Calculations on the gas-phase ligand exchange HfCl4 + Ga(CH3)3 → Hf(CH3)Cl3 + Ga(CH3)2Cl with collision-limit rate theory on ωB97M-V//ωB97X-D3(BJ) (remark: not checked against measurements; no saddle was found, and the real rate may be far lower) yield a log₁₀ of an upper limit to the reaction efficiency per collision at 100 °C in the high-pressure limit of -3.6, a log₁₀ of an upper limit to the reaction efficiency per collision at 200 °C in the high-pressure limit of -2.6, a log₁₀ of an upper limit to the reaction efficiency per collision at 300 °C in the high-pressure limit of -1.9 and a log₁₀ of an upper limit to the reaction efficiency per collision at 400 °C in the high-pressure limit of -1.5.

Calculations on the gas-phase conversion of Hf(OH)F3 to Hf(OH)2F2 via protonolysis by H2O with release of HF with collision-limit rate theory on ωB97M-V//ωB97X-D3(BJ) (remark: this method missed its lab check on rates; no saddle was found, and the real rate may be far lower) yield a log₁₀ of an upper limit to the reaction efficiency per collision at 100 °C in the high-pressure limit of -6.1, a log₁₀ of an upper limit to the reaction efficiency per collision at 200 °C in the high-pressure limit of -4.7, a log₁₀ of an upper limit to the reaction efficiency per collision at 300 °C in the high-pressure limit of -3.8 and a log₁₀ of an upper limit to the reaction efficiency per collision at 400 °C in the high-pressure limit of -3.2.

With collision-limit rate theory on ωB97M-V//ωB97X-D3(BJ), we obtain for the gas-phase ligand exchange ZrCl4 + Ga(CH3)3 → Zr(CH3)Cl3 + Ga(CH3)2Cl (remark: not checked against measurements; no saddle was found, and the real rate may be far lower) a log₁₀ of an upper limit to the reaction efficiency per collision at 100 °C in the high-pressure limit of -3.6, a log₁₀ of an upper limit to the reaction efficiency per collision at 200 °C in the high-pressure limit of -2.6, a log₁₀ of an upper limit to the reaction efficiency per collision at 300 °C in the high-pressure limit of -1.9 and a log₁₀ of an upper limit to the reaction efficiency per collision at 400 °C in the high-pressure limit of -1.4.